Computed values

gaseous MoCl4I (name: tetrachloroiodomolybdenum) was studied in binary-encounter-Bethe (BEB) theory on G0W0 levels//ωB97X-D3(BJ) (remark: not checked against measurements), where its electron-impact total ionization cross section (TICS) at 70 eV equals 24.1 Å², its electron-impact total ionization cross section (TICS) at 100 eV equals 22.8 Å², its electron-impact total ionization cross section (TICS) at 200 eV equals 17.4 Å², its electron-impact total ionization cross section (TICS) at 500 eV equals 9.87 Å² and its electron-impact total ionization cross section (TICS) at 1000 eV equals 5.90 Å². Within HSE06 on r2SCAN geometries, a Ga atom (bonded to 4 O; 2.96 Å from the defect) at interstitial H (charge -1; as H on metal; nearest metals In at 1.8 Å, Ga at 2.9 Å, Ga at 3.0 Å, Ga at 3.2 Å and Ga at 3.3 Å) in amorphous indium-gallium oxide (1:1 In:Ga) (remark: such values missed their lab check; a learned potential made the glass; usually not the lowest form at this charge) is found to have a ⁷¹Ga quadrupolar coupling constant C_Q of 17.7 MHz. Within DD-r2SCAN, the H_{i}–Zn_{In} pair in bixbyite In2O3 (Ia-3) (most stable configuration of each charge state) (remark: not checked against measurements) is found to have a lowest principal value of the force dipole tensor at defect charge q = 0 (positive when it dilates the crystal) of -4.5 eV, an intermediate eigenvalue of the elastic dipole tensor in charge state 0 (positive for lattice expansion) of -2.2 eV and a P_1 in the 0 charge state (elastic dipole principal values ordered P_1 ≥ P_2 ≥ P_3, positive for dilatation of the crystal) of 1.2 eV. Within rev-vdW-DF2//r2SCAN+rVV10, the removal of one surface atom as RhF(g) on Rh(111) slab, initially bare, with F surface coverage of 16.1 atoms per square nanometre (lateral cell area of 0.75 nm²) (remark: not checked against measurements; a rebuilt layer, which a real surface needn't reach; an upper bound; r2SCAN+rVV10's magnetism here may be an artefact) is found to have a removal energy at the easiest site found, with any ligands taken from the surface of 5.02 eV.